Compound; Space group; System; Theory; Remark; Result
Al3Ir; No. 194; -; DFT (r2SCAN); -; D(E) averaged from about 0.2 eV below to about 0.2 eV above E_F 0.204 states/eV per atom
breithauptite (NiSb); No. 194; -3% uniaxial strain along [0001]; WC; -; "D(E) averaged from about 0.2 eV below to about 0.2 eV above E_F 0.543 states/eV per atom; mean Fermi speed 5.881 10⁵ m/s"
Cu2Mg; No. 191; -; LDA (VWN); -; "D(E) averaged from about 0.2 eV below to about 0.2 eV above E_F 0.336 states/eV per atom; mean Fermi speed 10.35 10⁵ m/s"
D022 Al3V; -; +3% biaxial strain in the (001) plane, other dimensions held; DFT (PBE); doubtful; D(E) averaged from about 0.2 eV below to about 0.2 eV above E_F 0.229 states/eV per atom
hexagonal NiSe; No. 194; -; DFT (PBE); -; "D(E) averaged from about 0.2 eV below to about 0.2 eV above E_F 0.660 states/eV per atom; mean Fermi speed 4.238 10⁵ m/s"
AgAl3; I4/mmm; -; DFT (r2SCAN); -; "D(E) averaged from about 0.2 eV below to about 0.2 eV above E_F 0.321 states/eV per atom; mean Fermi speed 13.41 10⁵ m/s; VRH shear modulus G 29.87 GPa; VRH Young's modulus 81.02 GPa; C11 167.3 GPa; C12 63.00 GPa"
Hf2CSn MAX phase; No. 194; -; DFT (r2SCAN); -; D(E) averaged from about 0.2 eV below to about 0.2 eV above E_F 0.350 states/eV per atom
Al2RhRu; No. 123; -; RPBE; -; "D(E) averaged from about 0.2 eV below to about 0.2 eV above E_F 0.409 states/eV per atom; mean Fermi speed 5.562 10⁵ m/s"
MoNb; No. 221; -; DFT (r2SCAN); -; "D(E) averaged from about 0.2 eV below to about 0.2 eV above E_F 0.567 states/eV per atom; direction-averaged ω_p 8.348 eV; ρ × λ (directional average) 6.521 10⁻¹⁶ Ω m²"
MoTiN; No. 160; -; RPBE; -; "D(E) averaged from about 0.2 eV below to about 0.2 eV above E_F 0.574 states/eV per atom; mean Fermi speed 3.598 10⁵ m/s"
1T-NbTe2; No. 164; on the lattice of PdTe2; DFT (PBEsol); -; "D(E) averaged from about 0.2 eV below to about 0.2 eV above E_F 1.319 states/eV per atom; mean Fermi speed 2.646 10⁵ m/s"
B2 CuPd; No. 221; +3% biaxial strain in the (110) plane; DFT (r2SCAN); doubtful; D(E) averaged from about 0.2 eV below to about 0.2 eV above E_F 0.561 states/eV per atom